First-principles data

crystal & space group & case & theory & result \\
\hline
RbGaBr6 & P1 & - & DD-r2SCANH & calculated E_gap 5.01 eV \\
Rb2HfCl4Br2 & I4/m & - & DFT (LDA) & cell volume per atom 27.5 A^3/atom \\
Ta2Pd & I4/mcm & - & DFT (r2SCAN) & c-axis resistivity–mean free path product 9.416 10⁻¹⁶ Ω m²; energy relative to the P4/nmm phase 175.1 meV atom⁻¹ \\
Mg2HgZn2Se5 & I-4m2 & at 1.5 GPa & LDA+U & calculated smallest valence-to-conduction band gap at the same k-point 1.074 eV \\